formula  symmetry  system  method  remark  result  experimental value
Dy3Li3Si2Ge  P-62m  on the lattice of Dy3Ag3Si2Ge  PBEsol  -  computed band gap 0.00 eV  -
carbon dioxide (CO2)  Pbcn, orthorhombic  external pressure of 0.5 GPa  vdW-DF2  doubtful  hole mass (harmonic mean over directions) 2.879 m_e  -
InSbSe4  P2/m, monoclinic  -  rVV10  -  lattice constant a 5.486 Å; lattice constant b 4.045 Å; lattice constant c 7.102 Å; density 5.848 g/cm³; mean distance to the nearest neighbour 2.817 Å  -
Lu3PBi2  P-3m1, trigonal  -2.25% equibiaxial strain in (0001)  PBEsol  -  computed band gap 0.00 eV  -
La2SiBr2  P-3m1, trigonal  -  rev-vdW-DF2  -  lowest optical phonon at the zone centre (negative if imaginary) 66.48 cm⁻¹  -
RhNiCoSe4  Cm, monoclinic  -  HSE06  -  computed band gap 0.00 eV  -
RhNiCo2W2  C2, monoclinic  (001) biaxial strain, ε_∥ = +1.6%, ε_⊥ = 0  r2SCAN  doubtful  energy relative to the unstrained cell 13.22 meV/atom  -
C2H6Cd  P21/c, monoclinic  -  HSE06+BSE  -  binding energy of the lowest direct exciton 1.108 eV; energy of the lowest bright exciton 4.147 eV; refractive index at 589 nm with excitons 1.979  -
Sn3CuO4  P4mm, tetragonal  +1% equibiaxial strain in (001)  rev-vdW-DF2  -  density of states within about 0.4 eV of the Fermi level 0.254 states/eV per atom; energy relative to the unstrained cell 1.723 meV/atom; mean in-plane stress, positive in tension 1.728 GPa  -
Pb2SnS3  Pmmn  -  HISS  -  energy relative to the Immm structure -16.26 meV/atom  -
Al7PAs2Sb4  R3m  at 4 GPa  evGW0@PBEsol  -  computed band gap 1.10 eV  -
Pd2SSe  P-4m2, tetragonal  -  GAM  without LO-TO splitting  highest zone-center phonon frequency 309 cm-1  -
HfV3CN2  Imm2  -  PBEsol  -  formation energy -1.00 eV/atom  -
Fe3LaSr2O9  P-3m1, trigonal  -0.5% equibiaxial strain in (0001)  HSE06  -  largest spin moment on one atom 3.893 μB  unstrained Fe3LaSr2O9 (phase not stated): ordered moment 2.8 μB (for Fe, Fe5+ site, charge-ordered state, approximate, neutron diffraction)
GeC2N2Se2  P-1, triclinic  -  GW (G0W0 from r²SCAN)  -  computed band gap 3.33 eV  -
Co2ReGe  Fm-3m, cubic  -  PBEsol+SOC  -  net magnetic moment 0.76 μB/atom  -